YNi intermetallic [Cmcm]; r2SCAN meta-GGA; color coordinate L*: 81; CIELAB red-green coordinate a*: 0.00; b* value: 2; chroma (C*ab): 2
NaCu5O2(SeO3)2Cl3 [Pnma]; r2SCAN+U; average net Bader charge per Na atom: 0.90 e; average net Bader charge per Cu atom: 1.21 e; average net Bader charge per Se atom: 2.09 e; average net Bader charge per Cl atom: -0.71 e; average net Bader charge per O atom: -1.12 e
CaAuGa intermetallic [Imm2]; r2SCAN meta-GGA; reflectivity at 450 nm: 56 %; reflectivity at 550 nm: 59 %; reflectivity at 633 nm: 57 %; reflectivity at 650 nm: 57 %
Ba3 Cl2 O5 Y2 [I4/mmm]; r2SCAN meta-GGA; energy above the convex hull: 0.0 meV per atom; crystal binding energy relative to isolated atoms: 5.92 eV/atom; theoretical density: 5.05 g/cm^3
K2Ni2NpS4 [C2/m]; r2SCAN meta-GGA; calculated bandgap energy: 0.54 eV
B1 Ge2 Ru2 Y1 [P4/mmm]; r2SCAN meta-GGA; imaginary part of the interband dielectric function at 0.5 eV: 33; imaginary part of the interband dielectric function at 0.75 eV: 26; imaginary part of the interband dielectric function at 1 eV: 22; imaginary part of the interband dielectric function at 1.25 eV: 22; imaginary part of the interband dielectric function at 1.5 eV: 18; imaginary part of the interband dielectric function at 2 eV: 11
Ba2Au6InGa intermetallic [C2/m]; r2SCAN meta-GGA; 5p orbital population per In atom (occupied states): 2.7; occupied In 5p band center relative to the Fermi level: -3.02 eV; 4s orbital population per Ga atom (occupied states): 1.4; occupied Ga 4s band center relative to the Fermi level: -7.06 eV; 4p orbital population per Ga atom (occupied states): 2.7; occupied Ga 4p band center relative to the Fermi level: -3.39 eV
MgIr4Zn8 intermetallic [I4/mmm]; r2SCAN meta-GGA; resistivity × MFP, worst axis: 16.4 ×10⁻¹⁶ Ω m²
C8H20N6S2 [Cc]; r2SCAN+rVV10 shifted to the HSE06 gap; long-wavelength index of refraction: 1.69; high-frequency dielectric constant: 2.87; refractive index n (λ = 589 nm): 1.72; Δn (long-wavelength limit): 0.037; birefringence at 589 nm: 0.038; Abbe's number: 37
Rb3Cu2MgBr9 [P-3m1]; r2SCAN+rVV10; nearest-neighbour bond length d(Cu–Br): 2.56 angstrom; nearest-neighbour bond length d(Mg–Br): 2.64 angstrom; nearest-neighbour bond length d(Rb–Br): 3.64 angstrom
V3W2Mo3 intermetallic [Immm]; r2SCAN meta-GGA (remark: metallic, and in good metals electrons carry most of the heat); bulk/shear modulus ratio: 2.66; longitudinal acoustic velocity: 5.82 km s⁻¹; S-wave velocity VS: 2.92 km s⁻¹; average acoustic velocity: 3.27 km s⁻¹; TD: 397 K; minimum lattice thermal conductivity κ_min: 1.1 W m-1 K-1
Sc2FeIr9 [P4/mmm]; r2SCAN meta-GGA; 3d orbital population per Sc atom (occupied states): 2.0; occupied Sc 3d band center relative to the Fermi level: -2.82 eV; 3d orbital population per Fe atom (occupied states): 6.5; occupied Fe 3d band center relative to the Fermi level: -3.59 eV; 5d orbital population per Ir atom (occupied states): 7.9; occupied Ir 5d band center relative to the Fermi level: -3.13 eV